Compound & System & Method & Remark & Vacuum level (VL) offset of the +P face with respect to the −P face [eV] \\
\hline
free-standing (001) slab of polar orthorhombic (Pca21) Hf0.5Zr0.5O2 with 6 cation layers & bulk polarization along c, layer-by-layer Hf/Zr ordering, no adsorbates, face labels follow the as-cut polarization & PBEsol on r2SCAN+rVV10 geometries & not checked against measurements; the film left that phase as it relaxed, and what it became depends on the search & 0.00 \\
free-standing (111) slab of polar orthorhombic (Pca21) ZrO2 with 5 cation layers & polar along c, 1 × (2 N in place of 3 O) on each face of the 46 Å² cell & PBEsol on r2SCAN+rVV10 geometries & not checked against measurements & -0.96 \\
free-standing (111) slab of polar orthorhombic (Pca21) HfO2 with 5 cation layers & polar c axis, 4 NH substituting for O per face in a 45 Å² surface cell & r2SCAN+rVV10 & not checked against measurements; sensitive to the arrangement of H & -1.42 \\
unsupported w-ZnO(0001) film (P6_3mc, 6 cation layers) & (2×2) surface cell of 36 Å², F⁻ added to the positive face and H⁺ to the negative face, 3 of each & r2SCAN+rVV10 & not checked against measurements; unsure, as the film's gap is nearly or fully closed in r2SCAN+rVV10; sensitive to the arrangement of H & 5.78 \\